First-principles data

Crystal  Space group  System  Method  Remark  Result
adsorbed SnCl₄ on unpassivated Si(100) with a p(2×2) buckled-dimer reconstruction  -  not dissociated, surface concentration 0.85E14 cm-2  r2SCAN+rVV10  partly dissociated, with a bond stretched by over 18%; at best metastable, as a reacted form is lower in r2SCAN+rVV10  closest bonding distance of adsorbate Cl to surface Si 2.16 Å; largest change in Sn-Cl bond length on adsorption 0.606 Å
cleavage of the Ga–P bond by HF in water for the Ga(OH)₂(H₂O)-PH₂ cluster model of GaP  -  no further explicit waters, etchant at 1 mol/L, a path on which the metal first binds the new group  LC-ωPBE-D3(BJ)/SMD//B3LYP-D4  this method missed its lab check; includes the metal's uptake of water; the metal may hold too few waters  Gibbs free energy change from the separated reactants to the product complex at 25 °C -40.4 kJ mol⁻¹
wurtzite AlN with Zn on 16.7% of the cation sites and Si on 16.7% of the cation sites  -  (0001) film at -3% biaxial strain, one quasi-random Al32Zn8Si8N48 cell, single domain  r2SCAN+rVV10  -  frozen-ion piezoelectric constant e33 -0.68 C m⁻²; e33 (internal-strain contribution) 1.43 C m⁻²; clamped-ion elastic modulus C33 558 GPa
amorphous SiO₂ with 4.1 OH/nm²  -  MoO2Cl2 adsorbed on a full inhibitor layer of butylphosphonic acid (bound by BuPO3H2 + OH* → PC4H10O3* + H2O; 3.4 per nm²), less one molecule per cell,, 1.45 nm² surface unit cell  rev-vdW-DF2//r2SCAN+rVV10  not checked against measurements; one patch of a glass that a learned potential made; the slab has a lower form  adsorption energy for molecular (undissociated) adsorption, negative if favourable -1.09 eV
amorphous MoO₃, OH coverage 4.1 nm⁻² (native MoOx model)  -  reaction [C4H9O3P]H* + MoO2Cl2 → [C4H9O3P]MoO2Cl* + HCl at a full inhibitor layer of butylphosphonic acid (bound by BuPO3H2 + OH* → PC4H10O3* + H2O; 3.4 per nm²), 1.46 nm² periodic slab, gas held at 10 Pa  transition-state theory on HSE06-D3(BJ)//r2SCAN+rVV10  not checked against measurements; a chelated product may be lower; from a constrained structure, not a true saddle; one patch of a glass that a learned potential made; with estimated vibrations  log10 kr (reverse reaction, kr in s⁻¹) at 400 °C 10.9
tetragonal Pd₂Be  I4/mmm  -  RPBE + Boltzmann transport with electron-phonon scattering  the same calculation in r2SCAN missed its lab check on Hall coefficients for a constant mean free path  295 K ordinary Hall coeff. (low field, B along a, − for electrons, + for holes) -0.790 ×10⁻¹⁰ m³/C; normal Hall coefficient at 295 K in a weak magnetic field parallel to c (negative for n-type conduction) 0.096 ×10⁻¹⁰ m³/C; ordinary ⟨RH⟩ (295 K, B → 0, orientation average) -0.495 ×10⁻¹⁰ m³/C; 295 K Hall mobility calculated from directional means (phonon scattering only) 13 cm² V⁻¹ s⁻¹
cleavage of the Si–Ge bond by aqueous OH⁻ in the SiH(GeH₃)(SiH₃)-GeH₃ cluster model of SiGe  -  3 additional explicit water molecules, 1 M etchant, direct pathway without adduct formation  PBE0-D3(BJ)/SMD//B3LYP-D4  this method missed its lab check; the change with temperature is unreliable; ωB97M-V's barriers for Ge and SiGe are far above those from measured etch rates  log₁₀(k_TST/s⁻¹) per bond (80 °C, [etchant] = 1 M) 0.7
the reaction Ir(C2H5)F5* + H* → IrF5* + C2H6* on Ir(111)  -  -  harmonic transition-state theory on r2SCAN+rVV10//rev-vdW-DF2  the same calculation in rev-vdW-DF2 missed its lab check on barriers; the saddle is only one stage's, and another may be higher; DFT didn't follow the whole path; further bonds break past the saddle  log10 of the forward rate constant in s⁻¹ at 200 °C, per site at unit coverages -1.1; log10 of the forward rate constant in s⁻¹ at 300 °C, per site at unit coverages 1.3; log10 of the forward rate constant in s⁻¹ at 400 °C, per site at unit coverages 3.0; lg(k_rev/s⁻¹) at 300 °C, site-normalised, unit coverages -0.3
excess Ag atom in non-crystalline W₂C  -  optimized from starting points in the largest free-volume pockets, avg. over sites  RPBE on r2SCAN geometries  the same calculation in r2SCAN missed its lab check; a learned potential made the glass; the glass settled further at some sites; single hops understate the barrier to diffusion  activation energy of the lowest-barrier elementary jump 2.39 eV; E_sol at the TS of the minimum-barrier hop (vs. bulk Ag) 4.95 eV
amorphous In-Zn oxide (In:Zn = 1:3)  -  O atom (bonded to 2 In and 3 Zn; 3.86 Å from the defect) at interstitial H (charge +1; as a hydroxyl; nearest metals Zn at 2.5 Å, In at 2.6 Å, Zn at 2.6 Å, Zn at 2.6 Å and Zn at 2.6 Å)  LAK on r2SCAN geometries  such values missed their lab check; a learned potential made the glass  ¹⁷O quadrupole coupling constant (C_Q) -1.75 MHz
intermediate in the aqueous oxidation of the Ge-Si bond of Ge(SiH3)(OH)2-SiH3 (a cluster model of SiGe) by HO2⁻  -  4 further explicit waters, etchant at 1 mol/L, multistep oxidation; at this point: with the bond whole  ωB97M-V/SMD//B3LYP-D4  -  Ge-Si Wiberg bond order (bond to the leaving group) 0.87; IAO atomic charge at the Ge centre 0.76 e; charge of the departing Si atom in the intrinsic atomic orbital basis 0.56 e
MgO(100) (clean surface)  -  Si atom (in C3H9Si; bonded to 3 C, and to O of the surface) of reacted SiMe3Cl (split into C3H9Si (on O) and Cl (on Mg)), at a coverage of 0.71/nm²  PBEsol ΔSCF on r2SCAN+rVV10 geometries  not checked against measurements; other products may be lower  Si 2p3/2 core-level shift with respect to Si bound to 3 C and Cl in gaseous trimethylchlorosilane -1.38 eV
a parallel bilayer of H-MoTe2 in AbA AbA stacking  -  under a vertical pressure of 0.5 GPa, sites lettered from the bottom, anions in capitals  rev-vdW-DF2  not checked against measurements; sensitive to the choice of valence shells  total energy (enthalpy under pressure) referenced to AbA BcB stacking 116.03 meV per unit cell; distance from the top atomic plane of the lower layer to the bottom atomic plane of the upper layer 4.074 Å
a-InGaZnO (In:Ga:Zn = 5:1:6)  -  In atom (bonded to 5 O at 2.08 to 2.24 Å), quenched, defect-free, sample ID 1  r2SCAN with semicore states  such values missed their lab check, which had only other elements; a learned potential made the glass  QCC C_Q for In-115 -179 MHz
electron-impact fragmentation of AlH₂I gas into the cation AlHI⁺ and the atomic anion H⁻  -  -  CCSD(T)//ωB97X-D3(BJ)  not checked against measurements  thermochemical reaction threshold ΔE(0 K) 9.89 eV
gaseous methanesulfonic acid (MeSO3H)  -  C atom (bonded to 3 H and S), free molecule  PBEsol ΔSCF on r2SCAN+rVV10 geometries  -  C 1s CEBE (vs. vacuum, calibrated to one measured line) 292.10 eV; XPS chemical shift of C 1s vs. C bonded to 4 H in CH₄(g) 1.26 eV
gas-phase electron-impact dissociative ionization GeBr₄ + e⁻ → Br⁺ + GeBr₃ + 2e⁻  -  -  ωB97M-V//ωB97X-D3(BJ)  not checked against measurements  thermochemical reaction threshold ΔE(0 K) 14.68 eV
vacancy-containing SrHfO₃ perovskite (1 Sr-site and 1 O-site vacancy in 8 formula units)  -  most stable configuration found, stress-free, Pm symmetry, pseudocubic setting (a ≤ b ≤ c)  r2SCAN+rVV10  this method missed its lab check  ω_soft (E ∥ a) 29 cm⁻¹; soft TO mode frequency for E ∥ b 232 cm⁻¹; wavenumber of the soft transverse optical phonon polarised along c 210 cm⁻¹; ratio of the soft-mode dielectric strength to the ionic permittivity along a 0.11; Δε_soft/ε_ion along b 0.11; proportion of the ionic dielectric response along c arising from the soft phonon 0.10
tetragonal (P42/nmc) Hf0.5Zr0.5O2 with Si on 6.25% of the cation sites  -  clamped to the polar phase's (111) plane at +3% biaxial strain, in its own lowest orientation, one quasi-random Hf15Zr15Si2O64 cell  PBEsol  not checked against measurements; the tetragonal cell is distorted, and is tetragonal only on average  shortest lattice parameter of the pseudocubic cell 5.062 Å; intermediate pseudocubic lattice parameter 5.154 Å; pseudocubic long-axis length 5.220 Å
TiO₂:Sn (rutile, 1 Sn_Ti in 8 f.u.)  -  epitaxial (110) film, -2% misfit strain, C2/m phase, ideal rutile frame with a ≤ b  PBEsol  the same calculation in r2SCAN+rVV10 missed its lab check; r2SCAN+rVV10 missed a lab check of how strain shifts anatase's soft mode; undoped rutile TiO2 comes out much too soft  ω_soft (E ∥ a) 87 cm⁻¹; soft TO mode frequency for E ∥ b 87 cm⁻¹; wavenumber of the soft transverse optical phonon polarised along c 175 cm⁻¹; ratio of the soft-mode dielectric strength to the ionic permittivity along a 0.15; Δε_soft/ε_ion along b 0.15; proportion of the ionic dielectric response along c arising from the soft phonon 0.12
Ge(001) 2×1 surface without co-adsorbates  -  reaction GeH2* → Ge* + H2(g) (elimination from an adsorbed fragment; the group's H leaves with one of its own H atoms) bridging neighbouring atoms of two dimers in one row (Ge and Ge), surface cell area 2.56 nm²  transition-state theory on HSE06-D3(BJ)//r2SCAN+rVV10  not checked against measurements; a higher saddle may lie on the way; other bonds change too; the surface rearranged as it relaxed  log10 of the rate constant in s⁻¹ at 300 °C 1.7; log10 of the rate constant in s⁻¹ at 400 °C 3.5; log10 of the rate constant in s⁻¹ at 500 °C 4.8
bare Mo(110)  -  reaction Ru(EtCp)2 → Ru(EtCp)* + EtCp* (Ru(EtCp)2 = bis(ethylcyclopentadienyl)ruthenium) at a full inhibitor layer of butanethiol (bound by BuSH → C4H9S* + ½ H2; 5.9 per nm²), less one molecule per cell,, 1.54 nm² cell  r2SCAN+rVV10  not checked against measurements; a product has no bond to the surface, and might desorb; the inhibitors move aside, over an unknown barrier  final-state energy with products adsorbed, relative to reactants at infinite separation 0.73 eV
zinc blende GaN with Zn on 4.17% of the cation sites and Hf on 4.17% of the cation sites  -  stress-free, one quasi-random Ga44Zn2Hf2N48 cell  r2SCAN  not checked against measurements  relative energy (wurtzite phase = 0) 25.1 meV per formula unit
an extra La atom in hydrogenated amorphous silicon carbide (SiC:H) with 42% H  -  Fermi level at mid-gap  HSE06 on r2SCAN geometries  not checked against measurements; the glass is a bond-switching model  energetically favored charge state 1 e